Relaxed structures from a DFT study of one impact of a neutral 25 eV Ar atom on fluorinated monoclinic HfO2(-111), with 18.3 F per nm²; on a line that passes 1.61 Å from F 1.2 Å above the top and 1.79 Å from F 0.3 Å above the top

They can include metastable forms, forms that only their symmetry keeps from distorting, and reference structures, such as a clean host or a free molecule. Many lattices were held, and may come from another functional. Learned potentials proposed many of the starting structures, and made any amorphous part.

A slab after an impact (48 F, 36 Hf and 48 O atoms), relaxed in r2SCAN with the first 45 atoms held:
132
Lattice="11.8704 0 0 -4.9449 11.0328 0 0 0 24.8" pbc="T T F"
F 9.338 1.95 2.002
F 3.736 5.632 2
F -1.868 9.308 2
F 6.496 1.331 2.55
F 0.893 5.012 2.549
F 7.156 8.689 2.55
F 2.478 2.905 2.79
F 8.741 6.584 2.793
F 3.136 10.257 2.793
F -0.059 2.375 2.91
F 6.208 6.051 2.912
F 0.603 9.726 2.913
F 7.902 3.656 3.112
F 2.297 7.333 3.113
F -3.308 11.009 3.113
F 10.588 0.273 3.436
F 4.982 3.952 3.436
F -0.624 7.63 3.437
O 4.238 0.622 3.831
Hf 9.644 2.478 3.787
O -1.368 4.301 3.831
Hf 4.039 6.155 3.787
O 4.898 7.978 3.832
Hf -1.566 9.832 3.787
Hf 6.326 0.195 4.047
Hf 0.721 3.875 4.045
Hf 6.986 7.552 4.046
Hf 3.796 2.488 4.232
Hf -1.809 6.166 4.234
Hf 4.457 9.844 4.234
F 8.348 0.873 4.5
F 2.743 4.551 4.499
F -2.862 8.229 4.502
Hf 0.484 0.349 4.714
Hf 6.749 4.027 4.713
Hf 1.144 7.705 4.713
F 1.806 2.053 4.871
O 5.873 2.157 4.941
F 8.072 5.729 4.874
O 0.267 5.835 4.941
F 2.467 9.407 4.875
O 6.533 9.512 4.942
O -0.677 2.062 5.205
O 5.588 5.74 5.205
O -0.017 9.419 5.206
O 8.498 3.227 5.458
O 2.891 6.913 5.458
O -2.716 10.578 5.463
O 3.805 2.909 6.183
O -1.793 6.587 6.178
O 4.472 10.263 6.172
O 6.596 0.214 6.485
O 0.996 3.884 6.497
O 7.26 7.544 6.474
O 0.207 0.252 6.826
O 6.48 3.926 6.826
O 0.866 7.602 6.829
Hf 5.478 1.988 7.117
Hf -0.098 5.652 7.099
Hf 6.172 9.32 7.085
O 4.2 0.423 7.287
Hf -0.293 2.314 7.307
O -1.402 4.1 7.289
Hf 5.965 5.986 7.298
O 4.872 7.774 7.282
Hf 0.365 9.676 7.311
O 9.621 1.676 7.525
Hf 8.533 3.467 7.509
O 4.014 5.363 7.5
Hf 2.922 7.15 7.522
O -1.573 9.031 7.546
Hf -2.686 10.817 7.527
Hf 8.343 0.111 7.704
Hf -2.866 7.479 7.724
Hf 2.754 3.804 7.752
O 1.762 1.846 7.999
O 8.031 5.524 8.006
O 2.407 9.213 7.99
O -3.969 9.244 8.325
O 7.233 1.904 8.368
O 1.638 5.584 8.369
O 5.101 10.2 8.636
O 4.448 2.888 8.68
O -1.186 6.527 8.656
O -0.286 2.553 9.36
O 5.973 6.177 9.358
O 0.414 9.98 9.376
O 2.611 0.013 9.638
O 8.852 3.674 9.641
O 3.307 7.441 9.602
O 2.333 3.616 9.894
O -3.251 7.297 9.884
O 3.054 10.961 9.858
F 0.167 0.035 9.973
F 0.791 7.436 9.957
Hf 1.458 1.753 10.089
Hf 7.717 5.439 10.095
Hf 2.131 9.117 10.113
F 6.41 3.688 10.23
F -0.133 4.883 10.371
F 6.175 8.544 10.367
F 5.494 1.322 10.479
Hf 7.625 1.899 10.64
Hf -1.194 6.96 10.596
Hf 5.119 10.61 10.575
Hf 4.361 3.308 10.701
Hf 1.885 5.608 10.769
Hf -3.663 9.266 10.801
O 3.95 5.222 10.934
O 9.665 1.453 10.961
O -1.572 8.845 10.975
Hf -1.421 3.311 11.12
Hf 4.823 7.01 11.087
Hf -0.752 10.692 11.1
F 3.177 1.774 11.404
F -2.377 5.477 11.402
F 3.921 9.184 11.417
F 0.335 2.154 11.718
F 6.624 5.941 11.712
F 1.009 9.527 11.728
F 2.63 7.161 11.868
F 8.36 3.314 11.961
F 0.131 6.55 12.028
F 6.429 10.207 12.028
F -2.889 10.724 11.97
F 7.3 0.896 12.217
F 1.778 4.492 12.292
F 8.088 8.158 12.329
F 5.249 3.148 12.387
F 4.455 0.082 12.917
F -1.085 3.822 12.903
F 5.031 7.411 12.919
